DFT results

GGA-PBEsol predicts that the band of the rock of CH3 bonded to N (mixed with the antisymmetric deformation of CH3 bonded to N; the highest in wavenumber of 3 such; one mode per cell) at the reacting site before the step O-H* + (O)2Hf(C5H5)(NMe2)* → (O)3Hf(C5H5)* + HNMe2 (earlier: HfCp(NMe2)3 binds at O-H and loses NMe2 as HNMe2, then the grafted group loses NMe2 as HNMe2 to another O-H) on SiO$_2$ (amorphous, surface OH: 4.1 nm⁻²) (supercell cross-section 1.5 nm²) (remark: such values missed their lab check in r2SCAN+rVV10; one small patch, and a learned potential made the glass) has a ν̃_harm of 1234 cm^-1.

RPBE at r²SCAN's lattice predicts that Cd incorporated on the In sublattice neighboring H in an interstitial position in indium phosphide (charge 0, C3v symmetry, local vibrational mode: the highest of 3 found about its light atoms, mainly a stretch of P-H) has a harmonic wavenumber for a supercell of 64 lattice sites with single-k-point sampling of 2376 cm^-1.